DFT results

| Formula | Symmetry | System | Method | Remark | Result |
|---|---|---|---|---|---|
| caesium lead bromide | Cmcm | - | DFT-LDA | - | theoretical smallest direct gap 2.728 eV |
| Co$_4$Cu (101) surface | I4/m | 8.9 Å thick | SevenNet-l3i5 (machine-learned potential) | - | surface energy 2.6 J/m² |
| Ca$_2$NiAgC | P4/mmm | - | DFT-LDA | - | density of states within about 0.4 eV of the Fermi level 0.401 states/eV per atom |
| SrCu$_2$SiS$_4$ (100) surface | I$\bar{4}$2m | 15.3 Å thick | SG4 | - | electron affinity 3.3 eV |
| BaSr3Ca4Bi4S2 | Amm2 | - | GGA-PBEsol | - | hole mass (harmonic mean over directions) 0.348 m_e; energy of mixing from Sr2Ca2Bi2S and Ba2Ca2Bi2S in the I4/mmm structure 1.962 meV/atom |
| MgAgF4 | P21/c | neutral Mg vacancy, 24-atom cell | HSE | doubtful: the average over energy may be far from the value at the Fermi level itself, and can even change the other way | density of states within about 0.4 eV of the Fermi level 0.105 states/eV per atom |
| L12 TiPt3 | Pm-3m | Y substituting for Ti, 1 in 8 | HSE | - | density of states within about 0.4 eV of the Fermi level 0.208 states/eV per atom |
| cesium octahydridotriborate | Cmcm | - | HSE | - | theoretical widest gap near the Fermi level 7.054 eV; theoretical gap between filled and empty levels 7.054 eV |
| Y6Bi2Sb3Te | P-1 | - | r²SCAN | - | lattice constant a 4.412 Å; lattice constant b 8.834 Å; lattice constant c 9.867 Å |
| HfZr$_3$Mo$_2$Si$_4$ | Amm2 | - | r2SCAN+SOC | - | density of states within about 0.4 eV of the Fermi level 0.355 states/eV per atom; energy of mixing from Hf2MoSi2 and Zr2MoSi2 in the P4/mbm structure 0.785 meV/atom |
| Ti$_2$Sn | I4/mmm | - | HSE | doubtful: it includes the strain energy of another functional's geometry | energy of formation -0.3 eV per atom |
| Ca$_2$RhAl$_3$ | P6$_3$/mmc | - | r²SCAN | - | lattice constant a 5.572 Å; lattice constant c 8.787 Å |
| LaLuO3 | Pnma | Sr substituting for La, 1 in 8 | WC | doubtful: it includes the strain energy of another functional's geometry | substitution energy 3.1 eV |
| zirconium disulphide (001) surface | Fd$\bar{3}$m | 7.7 Å thick | r2SCAN+SOC | - | electron affinity 5.1 eV |
| BaAl2S4 | - | (100) film, about 8 Å thick (on the ordered crystal's own axes) | HISS | - | theoretical band gap 5.0 eV |
| KZnAsO$_4$ | C2 | - | HSE | - | theoretical band gap 5.1 eV |